Simulation summary

| compound | space group | system | method | remark | result |
|---|---|---|---|---|---|
| L10 AuCu | P4/mmm | -0.5% biaxial strain in the (001) plane | PBE+SOC | doubtful | Fermi-surface average of v<sub>F</sub> 9.422 10⁵ m/s |
| tetragonal strontium nickel molybdate | - | +1% uniaxial strain parallel to [100] | r²SCAN+rVV10 | - | total magnetic moment per atom 0.20 μB/atom |
| Ga<sub>2</sub>SeTe<sub>2</sub> | #166 | - | rev-vdW-DF2 | - | V/N 25.0 Å3/atom |
| ordered NaTa<sub>0.5</sub>Nb<sub>0.5</sub>O<sub>3</sub> | #146 | +1.5% shear deformation between [1-100] and [0001] | PBEsol | doubtful: the k-points may have missed a band edge, or a crossing of bands | hole conductivity effective mass (directional harmonic mean) 2.540 mₑ |
| Li<sub>2</sub>PdGa | #216 | - | vdW-DF2 | - | V/N 15.6 Å3/atom |
| Ti<sub>4</sub>MoN<sub>5</sub> | #166 | under uniaxial strain of +3% in the [0001] direction, other dimensions fixed | PBEsol | - | density of states within about 0.2 eV of the Fermi energy 0.444 states/eV per atom; E<sub>strain</sub> 12.54 meV/atom; uniaxial stress (tension positive) 14.33 GPa |
| Co (cobalt) | #139 | - | PBEsol | doubtful: the cell is unstable against strain in DFT | C<sub>11</sub> 220.9 GPa; C<sub>12</sub> 274.9 GPa; C<sub>13</sub> 209.5 GPa; C<sub>33</sub> 296.9 GPa; C<sub>44</sub> 156.9 GPa |
| Sc<sub>2</sub>O<sub>2</sub>Se | #139 | - | HSEsol | - | calculated min. direct gap 3.113 eV |
| HfTi<sub>2</sub>NiSi<sub>4</sub> | #6 | - | PET-OMat-S (machine-learned potential) | - | V/N 14.8 Å3/atom |
| CuSn<sub>3</sub>O<sub>4</sub> | #42 | - | PBE+D3(BJ) | - | maximum spin magnetic moment on a single atom 0.450 Bohr magnetons |
| Ga4P3As | Amm2 | +2.25% uniaxial strain along [100] | r2SCAN | - | lowest optical phonon frequency at Γ (imaginary shown as negative) 73.99 1/cm; average high-frequency dielectric constant 9.941; polarization-averaged long-wavelength refractive index 3.153 |
| YInAs4Al2N8 | Cm | - | PBE | - | average nearest-neighbor distance at the 4-coordinate As site 2.110 Å |
| In3PAs2 | P3m1 | - | MACE-MPA-0 (machine-learned potential) | - | V/N 28.6 Å3/atom |
| Fe<sub>5</sub>Co<sub>3</sub> | #12 | +2.4% biaxial (001) strain at constant perpendicular cell length | MEAM (force field) | - | E<sub>strain</sub> 18.61 meV/atom; half-trace of the in-plane stress tensor (compression negative) 10.13 GPa |
| GeSi<sub>2</sub>O<sub>6</sub> | #21 | biaxially strained by -2% in the (100) plane | PET-OMat-S (machine-learned potential) | - | E<sub>strain</sub> 6.023 meV/atom; half-trace of the in-plane stress tensor (compression negative) -3.247 GPa |
| rock-salt TiN | Fm-3m | +5.4% shear strain between [110] and [001] | PET-OMAD-S (machine-learned potential) | - | E<sub>strain</sub> 10.79 meV/atom; stress in shear 6.713 GPa |